DFT results

- Mo3WS8 (P-6m2, hexagonal), [1-100]–[0001] shear strain: +3.38%: r2SCAN+D3(BJ) energy relative to the unstrained cell 1.032 meV/atom, shear stress 0.520 GPa